DFT results

Ag1 Cs2 Sb1 (Cmcm) | r2SCAN meta-GGA | incompressibility: 15 GPa
Ga2TiO4Se (I4/mmm) | r2SCAN+U+rVV10 | calculated density: 4.90 g/cm³ | E_hull (compound itself excluded from the hull): 259 meV per atom
Mg1 Mn1 Ni2 (Fm-3m) | r2SCAN meta-GGA | enthalpy of formation: -0.20 eV atom⁻¹
Ir3 Si1 U2 (P6_3/mmc) | r2SCAN meta-GGA | enthalpy of formation: -0.88 eV atom⁻¹